Calculations on Nb2Pt2S7Br [Cm] (dopants close together) with r2SCAN+D3(BJ) yield a minimum Br–Br separation of 3.445 Å.